MnPd in Pm-3m
functional: B3LYP
remark: in its own antiferromagnetic order
magnetic moment per atom: 0.00 μB/atom

monoclinic RbBiGeS4 in P2_1/c
functional: HSEsol
lattice parameter along the a axis: 6.569 angstrom
cell length b: 6.791 angstrom
lattice constant c: 17.862 angstrom
∠(a, c): 107.82 deg

monoclinic Rb3Nb2AsSe11 in Cc
functional: PBE
formation energy per atom: -0.75 eV per atom

RbCuZrS3 in Cmcm
functional: r2SCAN
formation energy per atom: -1.49 eV per atom